- BN [P63/mmc], layered hexagonal structure, in shear on (0001) along [1-100], other stresses relaxed: rev-vdW-DF2 (remark: not checked against measurements) engineering shear strain at peak shear stress 8.8 %
- SiC [P63mc], wurtzite structure, in shear on (0001) along [1-100], other stresses relaxed: RPBE (remark: not checked against measurements) engineering shear strain at peak shear stress 31.5 %
- cadmium sulfide (CdS) [F-43m, No. 216], in shear on (111) along [11-2], other stresses relaxed: r2SCAN (remark: not checked against measurements; another distortion may set in much earlier) engineering shear strain at peak shear stress 43.5 %